- amorphous indium gallium zinc oxide with an atomic ratio of In:Ga:Zn = 1:1:4, Ga atom (bonded to 4 O; 3.32 Å from the defect) at interstitial H (charge -1; as H on metal; nearest metals Zn at 1.6 Å, Ga at 2.2 Å, Ga at 2.6 Å, Ga at 3.0 Å and Zn at 3.1 Å): DFT-r2SCAN (remark: such values missed their lab check; a learned potential made the glass; usually not the lowest form at this charge; includes a lasting rearrangement of the glass) ⁷¹Ga C_Q 13.9 MHz, quadrupole asymmetry parameter η 0.32